At the HSE06 on r2SCAN geometries level, an O atom (neighbours In at 2.08 Å (which has 5 O), Zn at 2.10 Å (5 O), In at 2.13 Å (5 O); 2.58 Å from the defect) at an O vacancy (charge +1; the missing O was bonded to 2 In, 1 Ga and 1 Zn; nearest metals Zn at 1.8 Å, In at 2.0 Å, Ga at 2.1 Å, In at 3.1 Å and Ga at 3.6 Å) in a-InGaZnO4 (cooling rate 3 K/ps) (remark: a learned potential made the glass; it may ionize in a larger cell; this form is never the stable one in HSE06) shows a net s spin on the atom (in its PAW sphere) of 0.004 electrons and a net p spin on the atom (in its PAW sphere) of 0.055 electrons.